Within hybrid DFT (HSE06), the (100) face of CaRhPtGa$_2$ in #129 (film 8.5 angstroms in thickness) is found to have a WF of 4.0 eV. The (100) face of Mo$_2$RhNi in #139 (film 3.7 angstroms in thickness) was studied in DFT (r2SCAN), where its WF equals 4.4 eV. The (10$\bar{1}$1) face of W$_7$Cr$_6$ in #166 (film 12.4 angstroms in thickness) was studied in BEEF-vdW, where its WF equals 4.6 eV. A (001) film of SrPtIn (thickness: approx. 14 Å, indexing: ordered cell) was studied in SG4, where its WF equals 3.5 eV. The (10$\bar{1}$0) face of AgF in #194 (film 10.6 angstroms in thickness) was studied in DFT (r2SCAN) (remark: doubtful), where its WF equals 5.3 eV. The (100) surface of BaEu2NiO5 in Immm (7.5 Å film) was studied in DFT (r2SCAN), where its WF equals 3.1 eV. The (100) face of La$_4$HfAs$_5$ in #79 (film 9.4 angstroms in thickness) was studied in DFT (PBEsol), where its WF equals 3.2 eV. The (100) face of AuAg$_2$ in #71 (film 5.7 angstroms in thickness) was studied in r2SCAN+SOC, where its WF equals 4.3 eV. The (010) face of BaRuCoO$_5$ in #15 (film 9.3 angstroms in thickness) was studied in DFT (PBEsol) (remark: doubtful), where its WF equals 4.1 eV. Within DFT (r2SCAN), the (010) face of Zr$_6$FeCo$_5$ in #65 (film 6.7 angstroms in thickness) is found to have a WF of 4.0 eV. The (101) surface of MnFe4Ni5 in P4/m (8.9 Å film) was studied in DFT (r2SCAN), where its WF equals 4.0 eV. Within DFT (PBEsol), the (110) face of Zr$_2$TiAu in #123 (film 6.6 angstroms in thickness) is found to have a WF of 3.9 eV.